{"formula": "Pd3Bi2S2", "sg": "I213", "case": "r2SCAN structure", "xc": "r2SCAN + Boltzmann transport with a constant mean free path", "remark": "not checked against measurements", "three-axis average of the transverse orbital MR at a field-mean free path product of 100 T nm [%]": 0.93, "three-axis average of the transverse orbital MR at a field-mean free path product of 1000 T nm [%]": 41, "orbital magnetoresistance with field parallel to current (average of three axes, B times mean free path = 100 T nm) [%]": 0.52, "orbital magnetoresistance with field parallel to current (average of three axes, B times mean free path = 1000 T nm) [%]": 19}
{"formula": "HfNiGa", "sg": "P-62m", "case": "r2SCAN structure", "xc": "LAK + Boltzmann transport with a constant mean free path", "remark": "not checked against measurements", "three-axis average of the transverse orbital MR at a field-mean free path product of 100 T nm [%]": 1.1, "three-axis average of the transverse orbital MR at a field-mean free path product of 1000 T nm [%]": 47, "orbital magnetoresistance with field parallel to current (average of three axes, B times mean free path = 100 T nm) [%]": 0.51, "orbital magnetoresistance with field parallel to current (average of three axes, B times mean free path = 1000 T nm) [%]": 23}
{"formula": "Pd5CdP", "sg": "P4/mmm, no. 123", "case": "r2SCAN-relaxed structure", "xc": "r2SCAN + Boltzmann transport with a constant mean free path", "remark": "not checked against measurements", "three-axis average of the transverse orbital MR at a field-mean free path product of 100 T nm [%]": 1.4, "three-axis average of the transverse orbital MR at a field-mean free path product of 1000 T nm [%]": 40, "orbital magnetoresistance with field parallel to current (average of three axes, B times mean free path = 100 T nm) [%]": 0.56, "orbital magnetoresistance with field parallel to current (average of three axes, B times mean free path = 1000 T nm) [%]": 13}
{"formula": "rock salt YAs", "case": "r2SCAN-relaxed structure", "xc": "PBEsol + Boltzmann transport with a constant mean free path", "remark": "not checked against measurements", "three-axis average of the transverse orbital MR at a field-mean free path product of 100 T nm [%]": 1.6, "three-axis average of the transverse orbital MR at a field-mean free path product of 1000 T nm [%]": 85, "orbital magnetoresistance with field parallel to current (average of three axes, B times mean free path = 100 T nm) [%]": 0.11, "orbital magnetoresistance with field parallel to current (average of three axes, B times mean free path = 1000 T nm) [%]": 1.8}
{"formula": "SnP3", "sg": "R-3m, no. 166", "case": "r2SCAN-relaxed structure", "xc": "LAK + Boltzmann transport with a constant mean free path", "remark": "not checked against measurements", "three-axis average of the transverse orbital MR at a field-mean free path product of 100 T nm [%]": 0.40, "three-axis average of the transverse orbital MR at a field-mean free path product of 1000 T nm [%]": 18, "orbital magnetoresistance with field parallel to current (average of three axes, B times mean free path = 100 T nm) [%]": 0.26, "orbital magnetoresistance with field parallel to current (average of three axes, B times mean free path = 1000 T nm) [%]": 14}
{"formula": "L21 ScPd2In", "case": "r2SCAN-relaxed structure", "xc": "LAK + Boltzmann transport with a constant mean free path", "remark": "not checked against measurements; the lattice has imaginary phonons at 295 K in one or more functionals", "three-axis average of the transverse orbital MR at a field-mean free path product of 100 T nm [%]": 0.90, "three-axis average of the transverse orbital MR at a field-mean free path product of 1000 T nm [%]": 27, "orbital magnetoresistance with field parallel to current (average of three axes, B times mean free path = 100 T nm) [%]": 0.30, "orbital magnetoresistance with field parallel to current (average of three axes, B times mean free path = 1000 T nm) [%]": 8.4}
{"formula": "AgSbTe2", "sg": "R-3m, no. 166", "case": "r2SCAN-relaxed structure", "xc": "HSE06 + Boltzmann transport with a constant mean free path", "remark": "not checked against measurements; without dispersion, so weakly bound layers or chains may lie too far apart; the lattice has imaginary phonons at 295 K in one or more functionals", "three-axis average of the transverse orbital MR at a field-mean free path product of 100 T nm [%]": 7.1, "three-axis average of the transverse orbital MR at a field-mean free path product of 1000 T nm [%]": 380, "orbital magnetoresistance with field parallel to current (average of three axes, B times mean free path = 100 T nm) [%]": 2.0, "orbital magnetoresistance with field parallel to current (average of three axes, B times mean free path = 1000 T nm) [%]": 32}
{"formula": "Sc2Ni2Sn", "sg": "P4/mbm, no. 127", "case": "r2SCAN-relaxed structure", "xc": "HSE06 + Boltzmann transport with a constant mean free path", "remark": "not checked against measurements", "three-axis average of the transverse orbital MR at a field-mean free path product of 100 T nm [%]": 0.99, "three-axis average of the transverse orbital MR at a field-mean free path product of 1000 T nm [%]": 28, "orbital magnetoresistance with field parallel to current (average of three axes, B times mean free path = 100 T nm) [%]": 0.30, "orbital magnetoresistance with field parallel to current (average of three axes, B times mean free path = 1000 T nm) [%]": 5.4}
{"formula": "LaAl2Ge2", "sg": "P-3m1, no. 164", "case": "r2SCAN-relaxed structure", "xc": "HSE06 + Boltzmann transport with a constant mean free path", "remark": "not checked against measurements", "three-axis average of the transverse orbital MR at a field-mean free path product of 100 T nm [%]": 0.93, "three-axis average of the transverse orbital MR at a field-mean free path product of 1000 T nm [%]": 35, "orbital magnetoresistance with field parallel to current (average of three axes, B times mean free path = 100 T nm) [%]": 0.56, "orbital magnetoresistance with field parallel to current (average of three axes, B times mean free path = 1000 T nm) [%]": 27}
{"formula": "CrB-type SrGe", "sg": "Cmcm, no. 63", "case": "structure optimized with r2SCAN, axes chosen so that b > a > c", "xc": "HSE06 + Boltzmann transport with a constant mean free path", "remark": "not checked against measurements", "three-axis average of the transverse orbital MR at a field-mean free path product of 100 T nm [%]": 1.2, "three-axis average of the transverse orbital MR at a field-mean free path product of 1000 T nm [%]": 56, "orbital magnetoresistance with field parallel to current (average of three axes, B times mean free path = 100 T nm) [%]": 0.35, "orbital magnetoresistance with field parallel to current (average of three axes, B times mean free path = 1000 T nm) [%]": 6.5}
{"formula": "TaSn2", "sg": "Fddd, no. 70", "case": "r2SCAN-optimized geometry with lattice parameters a < b < c", "xc": "LAK + Boltzmann transport with a constant mean free path", "remark": "not checked against measurements", "three-axis average of the transverse orbital MR at a field-mean free path product of 100 T nm [%]": 4.6, "three-axis average of the transverse orbital MR at a field-mean free path product of 1000 T nm [%]": 92, "orbital magnetoresistance with field parallel to current (average of three axes, B times mean free path = 100 T nm) [%]": 2.0, "orbital magnetoresistance with field parallel to current (average of three axes, B times mean free path = 1000 T nm) [%]": 28}
{"formula": "Heusler LaAg2In", "case": "r2SCAN-relaxed structure", "xc": "PBEsol + Boltzmann transport with a constant mean free path", "remark": "not checked against measurements; the lattice has imaginary phonons at 295 K in one or more functionals", "three-axis average of the transverse orbital MR at a field-mean free path product of 100 T nm [%]": 1.7, "three-axis average of the transverse orbital MR at a field-mean free path product of 1000 T nm [%]": 65, "orbital magnetoresistance with field parallel to current (average of three axes, B times mean free path = 100 T nm) [%]": 0.54, "orbital magnetoresistance with field parallel to current (average of three axes, B times mean free path = 1000 T nm) [%]": 13}
{"formula": "Hf2InC MAX phase", "sg": "P63/mmc, no. 194", "case": "r2SCAN-relaxed structure", "xc": "r2SCAN with spin–orbit coupling + Boltzmann transport with a constant mean free path", "remark": "not checked against measurements", "three-axis average of the transverse orbital MR at a field-mean free path product of 100 T nm [%]": 2.0, "three-axis average of the transverse orbital MR at a field-mean free path product of 1000 T nm [%]": 71, "orbital magnetoresistance with field parallel to current (average of three axes, B times mean free path = 100 T nm) [%]": 0.27, "orbital magnetoresistance with field parallel to current (average of three axes, B times mean free path = 1000 T nm) [%]": 5.2}
{"formula": "orthorhombic TaNi3", "case": "structure optimized with r2SCAN, axes chosen so that b > c > a", "xc": "PBEsol + Boltzmann transport with a constant mean free path", "remark": "not checked against measurements", "three-axis average of the transverse orbital MR at a field-mean free path product of 100 T nm [%]": 1.0, "three-axis average of the transverse orbital MR at a field-mean free path product of 1000 T nm [%]": 31, "orbital magnetoresistance with field parallel to current (average of three axes, B times mean free path = 100 T nm) [%]": 0.47, "orbital magnetoresistance with field parallel to current (average of three axes, B times mean free path = 1000 T nm) [%]": 9.7}
{"formula": "CaZn2Si2", "sg": "I4/mmm", "case": "r2SCAN structure", "xc": "PBEsol + Boltzmann transport with a constant mean free path", "remark": "not checked against measurements", "three-axis average of the transverse orbital MR at a field-mean free path product of 100 T nm [%]": 3.1, "three-axis average of the transverse orbital MR at a field-mean free path product of 1000 T nm [%]": 78, "orbital magnetoresistance with field parallel to current (average of three axes, B times mean free path = 100 T nm) [%]": 1.5, "orbital magnetoresistance with field parallel to current (average of three axes, B times mean free path = 1000 T nm) [%]": 22}
{"formula": "C14 Laves phase KAu2", "case": "r2SCAN-relaxed structure", "xc": "LAK + Boltzmann transport with a constant mean free path", "remark": "not checked against measurements", "three-axis average of the transverse orbital MR at a field-mean free path product of 100 T nm [%]": 0.77, "three-axis average of the transverse orbital MR at a field-mean free path product of 1000 T nm [%]": 29, "orbital magnetoresistance with field parallel to current (average of three axes, B times mean free path = 100 T nm) [%]": 0.21, "orbital magnetoresistance with field parallel to current (average of three axes, B times mean free path = 1000 T nm) [%]": 6.9}